DFT results

Crystal	Symmetry	System	Functional	Remark	Defect formation enthalpy ΔHf [eV]
Ga2AlAs2Sb	#44	neutral vacant antimony site, 30-atom cell, chemical potentials of the pure elements	PBE+rVV10L	doubtful: it includes the strain energy of another functional's geometry	2.38